Calculated properties

Task: estimate the r2SCAN result for a neutral vacancy on the La sublattice in cubic Laves phase Pt2La (La-rich).
Answer: energy of formation 1.13 eV

Q: What does r²SCAN+rVV10 give for Er2SrTe4 (#10)?
A: The cell volume per atom is 35.6 Å³ per atom.

Task: estimate the r2SCAN result for MnAc3Si5 (#43).
Answer: largest atom-resolved magnetic moment 3.57 μB, magnetisation μ0M 0.20 T, absolute value of the spin polarization at EF 22 % and energy gain of the FM state over the most stable alternative spin configuration 24 meV per magnetic atom

Task: estimate the PBEsol result for Al2Re3Si4 (#12).
Answer: formation energy from the elements -0.44 eV atom⁻¹

Q: What does r2SCAN give for the (30-31) surface of Hf (P6/mmm)?
A: The surface formation energy is 2.13 J/m^2.

Q: What does r2SCAN give for Nb4VTe4 (I4/m)?
A: The cell volume per atom is 23.2 Å³ per atom.

Task: estimate the r²SCAN+rVV10 result for Th3GaIn2CsTe3 (#71).
Answer: K0 35 GPa

Q: What does r²SCAN+rVV10 give for VMg2Cu3O6 (#12)?
A: The net spin moment is 0.00 μB per atom.

Q: What does r2SCAN give for InAuNd (#189) (remark: 4f moments left out)?
A: The net spin moment is 0.00 μB per atom.

Task: estimate the r²SCAN+rVV10 result for Ga2KAsS2 (#115).
Answer: hydrogenic donor binding energy 35.6 meV, effective donor Bohr radius aD 19.8 angstrom and static relative permittivity εr screening a point charge 10.2

Task: estimate the r2SCAN result for La2GaN3 (C2/c).
Answer: formation energy from the elements -1.26 eV atom⁻¹

Q: What does r²SCAN+rVV10 give for HgZrSiTe (#129)?
A: The formation energy from the elements is -0.67 eV atom⁻¹.

Q: What does r²SCAN+rVV10 give for AuRb2 (#164)?
A: The calculated energy band gap is 0.00 eV.

Task: estimate the r²SCAN+rVV10 result for the rocksaline WMgN2(10-10) surface.
Answer: surface formation energy 3.08 J/m^2

Task: estimate the r²SCAN+rVV10 result for Th5Mn2Ni2N9 (#71).
Answer: volumetric mass density 10.50 g/cm³, decomposition energy (negative if stable) 57 meV atom⁻¹, cohesion energy 6.49 eV atom⁻¹ and total DOS at the Fermi energy 0.16 per eV per atom

Task: estimate the LAK result for Mg19Ca20Ba20Si3P38 (#8) (no spin).
Answer: calculated energy band gap 0.97 eV

Task: estimate the r²SCAN+D4 result for Ge29Se27 (#8).
Answer: volumetric mass density 4.47 g/cm³, decomposition energy (negative if stable) 66 meV atom⁻¹ and total DOS at the Fermi energy 0.05 per eV per atom

Task: estimate the r2SCAN result for Ca2BiTaO6 (R3).
Answer: hole self-trapping energy 0.88 eV and self-trapped hole (STH) level above Ev 1.84 eV

Task: estimate the r2SCAN result for lithia (#129).
Answer: calculated energy band gap 6.08 eV
Experiment gives Li2O (Fm-3m) a band gap of 8.0 eV (single crystal).

Q: What does r2SCAN give for the CdBa2SeO6(311) surface (#225)?
A: The surface formation energy is 0.83 J/m^2.

Q: What does r2SCAN give for the HfScAgO4(010) surface (#26)?
A: The valence band maximum below the vacuum level is 6.11 eV.

Task: estimate the r²SCAN+rVV10 result for Pt2Sr3 (#148).
Answer: K0 41 GPa

Q: What does PBEsol give for the (11-21) surface of Pt2ZrAl (P63/mmc)?
A: The electron work function is 4.27 eV.

Task: estimate the PBEsol result for the SnRu3Zr4La(001) surface (#129).
Answer: electron work function 2.71 eV